Computed values

[a mean-field microkinetic model on r2SCAN+rVV10//rev-vdW-DF2 (worse than guessing on published processes)] Ru thermal ALD on Ru(0001) with Ru(cymene)(chd) as precursor and N2O as co-reactant, doses: 10 Pa for 2 s then 100 Pa for 10 s, with 5 s purges, chd: 1,3-cyclohexadiene, cymene: p-cymene (remark: this model missed its lab check; the model has no sink for the precursor's carbon, so any that stays limits growth): lowest temperature of the ALD window (scanned from 50 to 400 °C) = 350 °C